Computed values

According to HSE06 on r²SCAN+rVV10 geometries, a free-standing (100) film of 6 cation layers cut from antipolar orthorhombic (Pbca) HfO2 (indexed on a 10.0 × 5.2 × 5.0 Å cell, with 4 H2O taken up on each face per 26 Å² cell) (remark: not checked against measurements; some molecules are loosely bound and turn easily; sensitive to the arrangement of H; the k-mesh can miss a band edge) has an ionization energy averaged over both surfaces of 8.64 eV, a mean of the top- and bottom-surface EAs of 2.58 eV and a computed bandgap (counting any surface states) of 6.07 eV.